First-principles data

1. Ta3W (space group Immm, No. 71), dilute Ru solute: r²SCAN solution energy of Ru on the W site -1.31 eV, E_sol(Ru_W) at the solubility limit 0.01 eV, relaxation volume of Ru on the W site -3.1 Å³, Ru–vacancy binding energy for Ru on the W site 0.30 eV
2. W (space group Im-3m), dilute Ru solute: r²SCAN solution energy of Ru on the W site 0.96 eV, E_sol(Ru_W) at the solubility limit 1.02 eV, relaxation volume of Ru on the W site -1.9 Å³